Calculated properties

transition-state theory on HSE06-D3(BJ)//r2SCAN+rVV10 predicts that the reaction C3H4F3S* → C3H3F3 + S* + H* at a full inhibitor layer of CF3C2H4SH (bound by CF3C2H4SH + OH* → C3H4SF3* + H2O; 3.3 per nm²) on amorphous HfO2 with 6.7 OH/nm² (1.19 nm² cell) (remark: r2SCAN+rVV10 missed its lab check on layers' densities and losses; one patch of a glass that a learned potential made; the loss may only thin the layer; with estimated vibrations) has a log10 of the net rate per site in s⁻¹, ignoring competing reactions (150 °C) of -10.6, a log10 of the net rate per site in s⁻¹, ignoring competing reactions (250 °C) of -6.2, a log10 of the net rate per site in s⁻¹, ignoring competing reactions (350 °C) of -3.2 and a log10 of the net rate per site in s⁻¹, ignoring competing reactions (450 °C) of -1.0.
transition-state theory on HSE06-D3(BJ)//r2SCAN+rVV10 gives the reaction O-H* + Mo(NMe2)4 → O-Mo(NMe2)3* + HNMe2 (Mo(NMe2)4 = tetrakis(dimethylamido)molybdenum) at a full inhibitor layer of bis(dimethylamino)dimethylsilane (bound by SiMe2(NMe2)2 + H* → SiC4H12N* + C2H7N; 2.1 per nm²), less one molecule per cell, on amorphous SiO2 with 4.1 OH per nm² (1.45 nm² cell, gas at 10 Pa) (remark: not checked against measurements; one patch of a glass that a learned potential made; the reference layer relaxed to a lower form; the slab has a lower form; with estimated vibrations) a log10 of the net rate per site in s⁻¹, ignoring competing reactions (150 °C) of -0.7, a log10 of the net rate per site in s⁻¹, ignoring competing reactions (250 °C) of -1.3 and a log10 of the net rate per site in s⁻¹, ignoring competing reactions (350 °C) of -1.6.
transition-state theory on optB88-vdW//r2SCAN+rVV10 gives the reaction C4H9S* + H2O → BuSH + OH* at a full inhibitor layer of butanethiol (bound by BuSH → C4H9S* + ½ H2; 6.1 per nm²) on bare W(110) (1.48 nm² cell, gas at 10 Pa) (remark: r2SCAN+rVV10 missed its lab check on layers' densities and losses; includes a rearrangement of the surface; the loss may only thin the layer) a log10 of the net rate per site in s⁻¹, ignoring competing reactions (150 °C) of -10.2, a log10 of the net rate per site in s⁻¹, ignoring competing reactions (250 °C) of -7.0, a log10 of the net rate per site in s⁻¹, ignoring competing reactions (350 °C) of -4.9 and a log10 of the net rate per site in s⁻¹, ignoring competing reactions (450 °C) of -3.3.